dissociation of adsorbed CCO into adsorbed C2 and O on Mo(111) / harmonic transition-state theory on r²SCAN+rVV10//rev-vdW-DF2 (remark: the same calculation in rev-vdW-DF2 missed its lab check on barriers) / log10 k_f(200 °C) in s⁻¹ 6.6 / log10 k_f(300 °C) in s⁻¹ 7.8 / log10 k_f(400 °C) in s⁻¹ 8.6 / log10(k_rev/s⁻¹) at 300 °C, per site at unit coverages -3.0
low-density a-InGaZnO4 model with ρ = 5.53 g·cm⁻³, H atom (neighbours Ga at 1.64 Å (which has 3 O), Zn at 1.74 Å (4 O); nearest O at 2.54 and 2.68 Å) at an O vacancy holding two H (charge +2; as one H on metal and a hydroxyl; the missing O was bonded to 1 Ga and 2 Zn; nearest metals Ga at 2.1 Å, Zn at 2.2 Å, Zn at 2.5 Å, Zn at 3.3 Å and Ga at 3.9 Å) / HSE06 on r²SCAN geometries (remark: such values missed their lab check, which had only other elements; a learned potential made the glass) / ²H quadrupolar coupling constant (C_Q) 0.079 MHz / quadrupolar asymmetry parameter η_Q 0.27
OH-terminated amorphous Ta2O5 (4.7 OH nm⁻²), full inhibitor layer of pyridine (bound by pyridine → pyridine*), grafting density 1.6 molecules/nm², 1.27 nm² simulation cell / r²SCAN+rVV10 (remark: one more molecule would fit; one patch of a glass that a learned potential made; the slab has a lower form) / mean d(N-Ta) of the bonds to the surface 2.40 angstrom / mean Bader (QTAIM) charge of a molecule's largest adsorbed fragment 0.09 e / supercell dipole moment change from the uninhibited surface, positive when the positive end points to the vacuum 0.56 e Å
cubic In2O3, substitutional titanium on the indium site, lowest-energy configuration for each charge state / DD-r²SCAN (remark: not checked against measurements) / trace of the relaxation volume tensor for q = +1, E_F at the VBM -7.4 Å^3 / Ω_rel for q = +1 with E_F at the conduction-band minimum -1.7 Å^3 / (dE_f/dε_∥)_min over orientations, (001) biaxial strain, tension positive, q = +1, E_F = E_VBM 77 meV/% / largest (most positive) strain derivative of the formation energy among defect orientations, (001) biaxial tension, charge state +1, Fermi level at the valence band maximum 90 meV/% / rate of change of the formation energy with uniaxial-stress tensile strain along [110], q = +1, Fermi energy at the valence band edge, lowest value over orientations 26 meV/% / max ∂E_form/∂ε for [110] uniaxial stress, tension positive, maximum taken over orientations, charge state q = +1, ε_F = VBM 31 meV/%